Computed values

We ran HSE06 on a lithium atom occupying a gallium lattice site paired with the lithium interstitial in wurtzite GaN (q = 0, S = 1/2, approximate Cs symmetry) and found that its sum of Ga atomic spin populations is -0.02 electrons, its sum of Li atomic spin populations is 0.03 electrons and its sum of N atomic spin populations is 0.99 electrons.